- bare Si0.5Ge0.5(100), with buckled dimers (p(2×2)), O atom (bonded to C, and to Si of the surface) of intact adsorbed HCOOH, coverage 0.82 per nm²: r²SCAN+rVV10 (remark: one random arrangement of the alloy) bond length O-C 1.25 Å, bond length O-Si (to the surface) 1.83 Å, height above the adsorbate-free surface's top heavy atom 1.0 Å